First-principles data

Formula & Space group & Functional & Static refractive index n(0) & Optical permittivity ε$_{opt}$ & Index of refraction n for 589 nm light & Birefringence Δn at long wavelengths & Δn(589 nm) & Lowest photon energy with direct absorption coefficient α$_{dir}$ ≥ 1 μm⁻¹ [eV] \\
\hline
Li4FeZrO6 & C2 & r²SCAN+U shifted to the HSE06 gap & 2.19 & 4.78 & 1.65 & 0.210 & 1.464 & 1.89 \\
ordered RaTe$_{0.5}$Se$_{0.5}$ & R$\bar{3}$m, rhombohedral & r²SCAN shifted to the HSE06 gap + spin-orbit coupling & 2.23 & 4.98 & 2.40 & 0.007 & 0.005 & 2.59 \\